DFT results

Q: What does HSE06 on r2SCAN geometries give for a Ga atom (neighbours O at 1.83, 1.83 and 1.94 Å; H at 1.60 Å; nearest metal Zn at 2.80 Å; 1.6 Å from the defect) at an O vacancy holding one H (charge +1; as H on metal; the missing O was bonded to 2 Ga and 2 Zn; nearest metals Ga at 2.2 Å, Zn at 2.4 Å, Ga at 2.4 Å, Zn at 2.6 Å and Ga at 3.5 Å) in amorphous Ga-Zn-O with Ga:Zn = 2:1 (remark: such values missed their lab check; a learned potential made the glass)?
A: The ⁷¹Ga NMR quadrupolar coupling parameter C_Q is 26.2 MHz and the quadrupolar asymmetry is 0.46.

Task: estimate the LAK on r2SCAN geometries result for a Ga atom (bonded to 5 O; 2.33 Å from the defect) at an O vacancy (charge 0; the missing O was bonded to 4 Ga; nearest metals Ga at 1.5 Å, Ga at 2.0 Å, Ga at 2.3 Å, Ga at 2.4 Å and Ga at 3.3 Å) in amorphous In-Ga-O with In:Ga = 1:5 (remark: such values missed their lab check; a learned potential made the glass).
Answer: ⁷¹Ga NMR quadrupolar coupling parameter C_Q -14.7 MHz

Task: estimate the r2SCAN meta-GGA result for a Ga atom (bonded to 5 O; 2.96 Å from the defect) at an O vacancy holding one H (charge -1; as H on metal; the missing O was bonded to 2 In and 2 Ga; nearest metals In at 1.6 Å, In at 2.1 Å, Ga at 2.2 Å, Ga at 2.3 Å and Zn at 3.4 Å) in amorphous In-Ga-Zn oxide (In:Ga:Zn = 2:3:1) (remark: such values missed their lab check; a learned potential made the glass; metals trap two of the electrons, and in HSE06 such forms are almost never as stable as charge +1).
Answer: ⁷¹Ga NMR quadrupolar coupling parameter C_Q 9.7 MHz and quadrupolar asymmetry 0.53

Q: What does r2SCAN meta-GGA give for a Ga atom (bonded to 4 O; 3.91 Å from the defect) at an O vacancy holding one H (charge -1; as H on metal; the missing O was bonded to 3 Ga; nearest metals Ga at 1.7 Å, Ga at 1.7 Å, Ga at 2.0 Å, Ga at 3.3 Å and Ga at 3.3 Å) in amorphous Ga2O3 (remark: such values missed their lab check; a learned potential made the glass; metals trap two of the electrons; the sign means little, as η is near 1)?
A: The ⁷¹Ga NMR quadrupolar coupling parameter C_Q is 14.1 MHz and the quadrupolar asymmetry is 0.97.

Q: What does LAK on r2SCAN geometries give for a Ga atom (bonded to 4 O; 3.67 Å from the defect) at an O vacancy holding two H (charge 0; as two H on metals; the missing O was bonded to 2 Ga and 1 Zn; nearest metals Ga at 1.7 Å, Ga at 2.9 Å, Ga at 3.1 Å, Zn at 3.6 Å and Ga at 3.7 Å) in amorphous Ga-Zn-O with Ga:Zn = 1:1 (remark: such values missed their lab check; a learned potential made the glass; includes a lasting rearrangement of the glass)?
A: The ⁷¹Ga NMR quadrupolar coupling parameter C_Q is -8.8 MHz.

Task: estimate the HSE06 on r2SCAN geometries result for a Ga atom (bonded to 4 O; 3.96 Å from the defect) at an O vacancy holding one H (charge +1; as H on metal; the missing O was bonded to 2 Ga and 1 Zn; nearest metals Ga at 1.7 Å, Ga at 2.2 Å, Zn at 2.7 Å, Ga at 2.9 Å and Ga at 3.5 Å) in amorphous In-Ga-Zn-O (In:Ga:Zn = 1:4:1) (remark: such values missed their lab check; a learned potential made the glass; the sign means little, as η is near 1).
Answer: ⁷¹Ga NMR quadrupolar coupling parameter C_Q -18.5 MHz

Task: estimate the LAK on r2SCAN geometries result for a Ga atom (bonded to 5 O; to 4 O without the defect; 3.07 Å from the defect) at interstitial H (charge +1; as a hydroxyl; nearest metals Ga at 2.3 Å, Ga at 2.4 Å, Ga at 2.7 Å, Ga at 2.9 Å and Ga at 3.0 Å) in amorphous Ga-Zn-O with Ga:Zn = 5:1 (remark: such values missed their lab check; a learned potential made the glass).
Answer: ⁷¹Ga NMR quadrupolar coupling parameter C_Q -25.3 MHz

Task: estimate the r2SCAN with semicore states result for a Ga atom (bonded to 5 O at 1.89 to 2.08 Å) in amorphous In-Ga-Zn oxide (In:Ga:Zn = 3:1:1) (defect-free, quenched sample 7) (remark: such values missed their lab check; a learned potential made the glass).
Answer: ⁷¹Ga NMR quadrupolar coupling parameter C_Q 9.2 MHz

Q: What does HSE06 on r2SCAN geometries give for a Ga atom (with a share of the trapped electrons; neighbours O at 1.90, 2.00 and 2.06 Å; H at 1.79 Å; nearest metal In at 2.75 Å; 1.5 Å from the defect) at an O vacancy holding one H (charge -1; as H on metal; the missing O was bonded to 2 In and 1 Ga; nearest metals Ga at 1.5 Å, In at 2.0 Å, In at 2.6 Å, In at 3.2 Å and Ga at 3.2 Å) in amorphous In-Ga oxide (In:Ga = 2:1) (remark: such values missed their lab check; a learned potential made the glass; it may ionize in a larger cell; metals trap two of the electrons, and in HSE06 such forms are almost never as stable as charge +1)?
A: The ⁷¹Ga NMR quadrupolar coupling parameter C_Q is -13.3 MHz and the quadrupolar asymmetry is 0.43.

Task: estimate the LAK on r2SCAN geometries result for a Ga atom (bonded to 4 O; 3.48 Å from the defect) at an O vacancy (charge +2; the missing O was bonded to 1 In and 3 Ga; nearest metals Ga at 1.8 Å, Ga at 2.3 Å, In at 2.8 Å, Ga at 3.2 Å and Ga at 3.5 Å) in amorphous In-Ga-O with In:Ga = 1:2 (remark: such values missed their lab check; a learned potential made the glass).
Answer: ⁷¹Ga NMR quadrupolar coupling parameter C_Q -12.6 MHz